| compound | method | d(Ta_ads–N_surf), shortest [angstrom] | shortest adsorbate-surface Ta-Ta bond length [angstrom] | d(N_ads–Ta_surf), shortest [angstrom] | longest C-C bond length in the adsorbate [angstrom] | internal Ta-C bond length of the adsorbate [angstrom] | d_max(Ta-N) within the adsorbate [angstrom] |
|---|---|---|---|---|---|---|---|
| Ta((CH3)3CN)N adsorbed on N-terminated ε-TaN(10-11) | rev-vdW-DF2 | 2.03 | 2.69 | 2.02 | 1.55 | 2.66 | 2.04 |